Q: What does PET-OMat-S (machine-learned potential) give for trigonal Hg₅ZnSe₅Te (P3)?
A: The bulk modulus is 41 GPa.

Task: estimate the GGA-PBEsol result for rhombohedral SrLu₂HfO₆ (R3̄) (on the lattice of SrLa2HfO6).
Answer: bulk modulus 86 GPa

Task: estimate the PET-MAD-S 1.6 (machine-learned potential) result for orthorhombic Ga₃AlPBi₃ (Pmm2).
Answer: bulk modulus 49 GPa

Task: estimate the GGA-PBEsol result for rhombohedral Ti₂ScN (R3̄m).
Answer: bulk modulus 123 GPa

Q: What does GGA-PBEsol give for tetragonal Sr₄Bi₂S (I4/mmm)?
A: The bulk modulus is 34 GPa.

Task: estimate the PET-OMat-S (machine-learned potential) result for Zr8Au2GaPd (P422).
Answer: bulk modulus 113 GPa

Task: estimate the r²SCAN result for trigonal Yb₂O₂S (P3̄m1) (at 3 GPa).
Answer: bulk modulus 154 GPa

Task: estimate the MACE-MPA-0 (machine-learned potential) result for monoclinic CsK₂Ag₃C₆ (C2/m).
Answer: bulk modulus 33 GPa

Q: What does GGA-PBEsol give for MgCoPt2B (P4/mmm) (on the lattice of MgCoNi2B)?
A: The bulk modulus is 409 GPa.

Q: What does PET-OMAD-S (machine-learned potential) give for AuCuBr6 (P3)?
A: The bulk modulus is 23 GPa.

Q: What does r²SCAN give for hexagonal ScTiNi₄Al₂ (P6̄m2)?
A: The bulk modulus is 145 GPa.

Task: estimate the MACE-MPA-0 (machine-learned potential) result for MnIr2Sn4 (R-3m) (on the lattice of MnIr2Al4).
Answer: bulk modulus 360 GPa